Computed values

- Sc4AsTe2S (No. 10): r²SCAN mean Bader basin volume (Sc) 11.7 Å³, mean Bader basin volume (As) 30.5 Å³, mean Bader basin volume (Te) 36.4 Å³, mean Bader basin volume (S) 26.7 Å³
- PtSe2 (Pnma): r²SCAN mean Bader basin volume (Pt) 18.1 Å³, mean Bader basin volume (Se) 23.4 Å³